First-principles data

Calculations on a Ga atom (bonded to 4 O; 3.21 Å from the defect) at interstitial H (charge -1; as a hydroxyl; nearest metals Zn at 2.5 Å, In at 2.5 Å, In at 2.7 Å, Zn at 2.7 Å and Zn at 2.8 Å) in amorphous InGaZnO₄ generated with a cooling rate of 270 K/ps with LAK on r2SCAN geometries (remark: such values missed their lab check; a learned potential made the glass; the structure isn't a minimum in HSE06; it may ionize in a larger cell; metals trap two of the electrons, and in HSE06 such forms are almost never as stable as charge +1; includes a lasting rearrangement of the glass) yield a quadrupole coupling C_Q of ⁷¹Ga of 19.5 MHz.
With HSE06 on r2SCAN geometries, we obtain for a Ga atom (bonded to 4 O; 3.93 Å from the defect) at an O vacancy holding one H (charge +1; as H on metal; the missing O was bonded to 2 Ga and 1 Zn; nearest metals Ga at 1.7 Å, Zn at 1.8 Å, Ga at 3.0 Å, Zn at 3.5 Å and Zn at 3.5 Å) in amorphous Ga-Zn mixed oxide with a molar Ga-to-Zn ratio of 1:5 (remark: such values missed their lab check; a learned potential made the glass; includes a lasting rearrangement of the glass) a quadrupole coupling C_Q of ⁷¹Ga of 18.1 MHz.